Computed values

r2SCAN meta-GGA run on CuPZr₂ [Amm2], Ag_Cu, 1-in-7 replacement finished: average DOS within approximately ±0.4 eV of the Fermi level = 0.573 states/eV per atom
DFT (PBEsol) run on NiCuAl3 [P3m1] finished: average DOS within approximately ±0.4 eV of the Fermi level = 0.204 states/eV per atom
optB88-vdW run on CGaHf₂ [P6₃/mmc] finished: average DOS within approximately ±0.4 eV of the Fermi level = 0.316 states/eV per atom
HSE12s run on Sc8Ta [I4/mmm], neutral Sc vacancy (next to 11 Sc and 1 Ta), 27-atom cell finished: average DOS within approximately ±0.4 eV of the Fermi level = 1.045 states/eV per atom
DFT (PBEsol) run on CNSn₂Zr₄ [P-3m1], Vac_Zr× (next to 3 N), periodic cell with 32 atoms finished: average DOS within approximately ±0.4 eV of the Fermi level = 0.403 states/eV per atom
DFT (PBEsol) run on FeLaSi₃ [I4mm], Vac_La×, periodic cell with 25 atoms (remark: doubtful: the average over energy may be far from the value at the Fermi level itself, and can even change the other way) finished: average DOS within approximately ±0.4 eV of the Fermi level = 0.577 states/eV per atom
HSE12 run on B₂FeNi₃ [C2], Zn_Ni (next to 4 B, 4 Fe and 7 Ni), 8.33% Zn-doped finished: average DOS within approximately ±0.4 eV of the Fermi level = 0.227 states/eV per atom, electron spin polarization in an energy window around EF = -15.76 %, total spin moment per cell = 11.77 Bohr magnetons, largest local magnetic moment (spin contribution) = 3.101 Bohr magnetons
r²SCAN-L run on AuC₂Nb₄Si [P-6m2], Vac_Si×, periodic cell with 32 atoms finished: average DOS within approximately ±0.4 eV of the Fermi level = 0.505 states/eV per atom